Calculated properties

| Compound | Symmetry | Theory | Remark | Result |
|---|---|---|---|---|
| B2 BePd | Pm-3m | DFT (PBEsol) | without LO-TO splitting | highest phonon wavenumber at q = 0 (without LO–TO splitting) 382 1/cm |
| SbAl3As4 | P-43m | DFT (PBEsol) | - | minimum optical phonon frequency ω_min at the Γ point (imaginary modes negative) 33.09 1/cm |
| rock-salt niobium(IV) carbide | - | vdW-DF-C09 | - | near-Fermi-level density of states (DOS, window half-width ≈ 0.4 eV) 0.362 states/eV per atom |
| 2H-AgGaO2 | P63/mmc | DFT (PBEsol) | - | calculated density 7.293 g/cm^3; avg. NN distance r_NN 2.018 angstrom; cell parameter a 2.988 angstrom; lattice constant c 12.34 angstrom; average distance from the Ag site to its 2 nearest neighbors 2.078 angstrom |